Calculated properties

| Formula | Space group | Method | Result | measured |
|---|---|---|---|---|
| Ag8Hg4NiGe3O16 | P1 | DFT (r2SCAN) | crystallographic density D$_{x}$ 7.94 g cm⁻³; energy relative to competing phases 103 meV per atom; E$_{coh}$ 3.38 eV/atom | - |
| ZnBa$_{2}$S$_{3}$ | Pnma, #62 | DFT (r2SCAN) | crystallographic density D$_{x}$ 4.49 g cm⁻³; energy relative to competing phases -15 meV per atom; E$_{coh}$ 4.35 eV/atom | density 4.5 g/cm³ (orthorhombic, experimental) |
| Ru$_{2}$TaLu | Fm-3m, #225 | DFT (r2SCAN) | crystallographic density D$_{x}$ 13.89 g cm⁻³; energy relative to competing phases 44 meV per atom; E$_{coh}$ 6.76 eV/atom; DOS at the Fermi level 0.11 per eV per atom | - |
| strontium pyroarsenate (Sr$_{2}$As$_{2}$O$_{7}$) | P-1, #2 | DFT (r2SCAN) | crystallographic density D$_{x}$ 4.47 g cm⁻³; energy relative to competing phases -5 meV per atom; E$_{coh}$ 4.94 eV/atom | - |
| alpha-VSr$_{2}$O$_{4}$ | I4/mmm, #139 | DFT (r2SCAN) | crystallographic density D$_{x}$ 5.27 g cm⁻³; energy relative to competing phases -8 meV per atom; E$_{coh}$ 5.85 eV/atom; DOS at the Fermi level 0.26 per eV per atom | - |
| AlLaRaO$_{4}$ | P2$_{1}$2$_{1}$2$_{1}$, #19 | DFT (r2SCAN) | crystallographic density D$_{x}$ 7.03 g cm⁻³; energy relative to competing phases -13 meV per atom; E$_{coh}$ 6.25 eV/atom | - |
| Zn$_{11}$Sr | I4$_{1}$/amd, #141 | DFT (r2SCAN) | crystallographic density D$_{x}$ 7.02 g cm⁻³; energy relative to competing phases 16 meV per atom; E$_{coh}$ 1.71 eV/atom; DOS at the Fermi level 0.16 per eV per atom | - |
| In$_{5}$IrLa | P4/mmm, #123 | DFT (r2SCAN) | crystallographic density D$_{x}$ 8.87 g cm⁻³; energy relative to competing phases -28 meV per atom; E$_{coh}$ 3.83 eV/atom; DOS at the Fermi level 0.33 per eV per atom | - |